formula	symmetry	case	method	remark	mean distance from P to 2 P neighbours (for the defect's P with the shorter distance to its nearest P, 64-site cell, one k-point) [Å]	mean distance from P to 3 P neighbours (for the defect's P with the longer distance to its nearest P, 64-site cell, one k-point) [Å]	net spin moment [μB]
zinc-blende InP	F-43m	P-P pair (P_{In}–P_{In}), defect charge 0, C1 point symmetry	r2SCAN	further local modes may be missing	2.210	2.285	0